Calculated properties

r²SCAN with the gap of HSE06, with independent particles predicts that Sr3MgNb2O9 (space group P-3m1) has a maximum principal index of refraction at λ = 450 nm of 2.15.
r²SCAN with the gap of HSE06, with independent particles predicts that hexagonal perovskite Ba5Nb4O15 has a maximum principal index of refraction at λ = 450 nm of 2.26.
r²SCAN with the gap of HSE06, with independent particles gives cubic SrSnO3 a maximum principal index of refraction at λ = 450 nm of 1.96.